Simulation summary

Within DFT (r2SCAN), LiHf<sub>4</sub>TiCo<sub>5</sub>Sb<sub>4</sub>Te<sub>2</sub> [P3m1, No. 156] is found to have a total magnetic moment per atom of 0.00 Bohr magnetons per atom. Within DFT (r2SCAN), Tl4CaO3 [Cc] is found to have a total magnetic moment per atom of 0.00 Bohr magnetons per atom. Ag<sub>5</sub>In<sub>2</sub>O<sub>6</sub> (silver indium oxide) [P-31m, No. 162] was studied in DFT (r2SCAN), where its total magnetic moment per atom equals 0.00 Bohr magnetons per atom. Si<sub>5</sub>As<sub>2</sub> [C2/m, No. 12] was studied in DFT (r2SCAN), where its total magnetic moment per atom equals 0.00 Bohr magnetons per atom.